First-principles data

PBEsol run on PbHg3SSe3 [#156] (remark: doubtful: the gap is so narrow that the bands may be crossed or inverted) finished: calculated band gap = 0.13 eV
r²SCAN+rVV10 run on NbW3Se5Te3 [#156], uniaxially strained by +3% along [0001] finished: volume = 23.4 Å³ per atom